formula	space group	system	functional	result	experiment
Ca6Se3O2	C2/m	-	DFT-r2SCAN	lowest zone-center optical phonon frequency (negative if imaginary) 69.91 1/cm	-
orthorhombic perovskite CaZrO3	-	-	r²SCAN+D3(BJ)-ATM	lowest zone-center optical phonon frequency (negative if imaginary) 93.65 1/cm; average high-frequency dielectric constant 4.266; n_avg (long-wavelength limit, mean over directions) 2.065	refractive index 2.05 (orthorhombic perovskite, at 589 nm, least principal value)
MoCo intermetallic	P4/mmm, #123	lattice parameters set to MoIr values	vdW-DF2	lowest zone-center optical phonon frequency (negative if imaginary) 83.19 1/cm	-
AlB2P3	P3m1, #156	at 8 GPa	DFT-r2SCAN	lowest zone-center optical phonon frequency (negative if imaginary) 113.3 1/cm	-
Tl2SnZn2Te4	C2/m	on the lattice of Cs2SnZn2Te4	PET-MAD-S 1.6 (machine-learned potential)	lowest zone-center optical phonon frequency (negative if imaginary) 14.81 1/cm	-
barium copper bismuth selenide (BaCuBiSe3)	P21/m, #11	-	DFT-r2SCAN	lowest zone-center optical phonon frequency (negative if imaginary) 37.06 1/cm	-
K2NaBi intermetallic	P63/mmc, #194	biaxial ε_∥ = -2%, (0001) plane	DFT-r2SCAN	lowest zone-center optical phonon frequency (negative if imaginary) 32.75 1/cm	-
hexagonal close-packed Ir	-	biaxial ε_∥ = +3.6%, (11-20) plane	DFT-HSE06	lowest zone-center optical phonon frequency (negative if imaginary) 98.40 1/cm	-